{"compound": "Ag", "space_group": "Fm-3m", "method": "r2SCAN meta-GGA", "average vF [10⁵ m/s]": 14.68, "modulus of rigidity (Hill average) [GPa]": 29.78, "Hill-averaged Young's modulus [GPa]": 81.60, "c11 [GPa]": 125.5, "c12 [GPa]": 93.93, "c44 [GPa]": 45.49, "lab value": "shear modulus = 30.3 GPa (293 K, isotropic aggregate), Young's modulus = 78 GPa, C11 = 124 GPa (fcc, 298 K), C12 = 93.4 GPa (single crystal, 293 K), C44 = 44.8 GPa (single crystal, 293 K, ultrasonic)"}
{"compound": "LaScO3", "space_group": "I4/mcm", "method": "DFT (PBE)", "lowest zone-center optical phonon frequency (negative if imaginary) [cm^-1]": -160.8}
{"compound": "Ag2CoAl", "space_group": "P4/mmm", "method": "rev-vdW-DF2", "remark": "without LO-TO splitting", "ω_max(Γ) [cm^-1]": 261}
{"compound": "zinc-blende HgO", "method": "revPBE", "modulus of rigidity (Hill average) [GPa]": 3.80, "Hill-averaged Young's modulus [GPa]": 11.24, "c44 [GPa]": 7.54, "transverse acoustic velocity vT in polycrystalline form [km s⁻¹]": 0.629, "Debye temperature derived from elastic moduli [K]": 80.64}
{"compound": "Al2PAs", "space_group": "P3m1", "system": "on the lattice of Ga2PAs", "method": "PBEsol0", "calculated smallest valence-to-conduction band gap at the same k-point [eV]": 3.550}
{"compound": "matlockite (PbFCl)", "method": "SCAN", "average electron effective mass [m0]": 0.46}
{"compound": "Cu2ZnSnS4", "space_group": "I-42m", "method": "HSEsol", "calculated VBM–CBM gap [eV]": 1.1}
{"compound": "Pb4Sb2S5Te2", "space_group": "R-3m", "system": "under uniaxial strain of -0.8% in the [1-100] direction", "method": "rev-vdW-DF2", "strain energy per atom [meV per atom]": 0.351, "uniaxial normal stress (compression negative) [GPa]": -0.486}
{"compound": "ordered Ge0.3Si0.7", "space_group": "R3m", "system": "ε_biax = +1.6% in the (010) plane", "method": "Tersoff (force field)", "strain energy per atom [meV per atom]": 6.211, "average in-plane normal stress (+ tensile, − compressive) [GPa]": 2.922}
{"compound": "Ga3AlN3As", "space_group": "P3m1", "method": "MACE-MPA-0 (machine-learned potential)", "ΔEf [eV per atom]": -0.5}
{"compound": "LaPrCl6", "space_group": "P-6", "system": "ε_biax = +0.8% in the (0001) plane", "method": "DFT (PBEsol)", "out-of-plane strain normal to (0001) [%]": -0.681}
{"compound": "Hf4Zr3N7", "space_group": "R-3m", "system": "under uniaxial strain of +1% in the [0001] direction", "method": "r2SCAN meta-GGA", "density of states within about 0.4 eV of the Fermi energy [states/eV per atom]": 0.291}
{"compound": "Mg5Zn2O7", "space_group": "C2/m", "method": "DFT (PBEsol)", "remark": "without LO-TO splitting", "ω_max(Γ) [cm^-1]": 567}
{"compound": "KCaCO3F", "space_group": "P-6m2", "method": "HSE06@PBE", "calculated VBM–CBM gap [eV]": 6.2}
{"compound": "ordered Ti0.5Zr0.5S1.5Se0.5", "space_group": "P3m1", "method": "PBE+D3(BJ)", "ΔEf [eV per atom]": -1.4}
{"compound": "InScZnO4", "space_group": "R3m", "method": "MACE-MPA-0 (machine-learned potential)", "c44 [GPa]": 48.34, "isotropic Poisson ratio (VRH)": 0.335, "longitudinal wave velocity of the polycrystalline aggregate [km s⁻¹]": 6.202, "transverse acoustic velocity vT in polycrystalline form [km s⁻¹]": 3.092, "Debye temperature derived from elastic moduli [K]": 438.2}
{"compound": "VNb2TaO8", "space_group": "P2/m", "system": "ε_biax = -1.5% in the (100) plane", "method": "PBE+U", "density of states within about 0.4 eV of the Fermi energy [states/eV per atom]": 0.321, "spin polarization near EF [%]": 10.27, "maximum spin magnetic moment on a single atom [μ_B]": 1.923}
{"compound": "CaGaSnH", "space_group": "P3m1", "method": "DFT-LDA", "lowest zone-center optical phonon frequency (negative if imaginary) [cm^-1]": 140.8}
{"compound": "ordered VSe0.5Te1.5", "space_group": "P-3m1", "method": "DFT (PBE)", "calculated VBM–CBM gap [eV]": 0.0}
{"compound": "AgAuHgSiTe4", "space_group": "I-4", "method": "DFT-LDA", "ΔEf [eV per atom]": 0.0}
{"compound": "Si3CGe2", "space_group": "P3m1", "system": "at 8 GPa", "method": "DFT (PBE)", "density of states within about 0.2 eV of the Fermi energy [states/eV per atom]": 0.189}
{"compound": "SnSSe", "system": "isolated sheet, in-plane strain: +1.6%, biaxial", "method": "DFT (PBEsol)", "remark": "doubtful", "harmonic mean of the directional hole effective masses [m0]": 0.377}
{"compound": "CdZn2S3", "space_group": "P3m1", "system": "+2.4% biaxial strain in the (0001) plane", "method": "DFT (PBE)", "strain energy per atom [meV per atom]": 8.414, "average in-plane normal stress (+ tensile, − compressive) [GPa]": 2.623}
{"compound": "delafossite AgNiO2", "space_group": "R-3m", "system": "under uniaxial strain of -2.4% in the [11-20] direction", "method": "DFT (PBE)", "average transverse strain [%]": 1.069}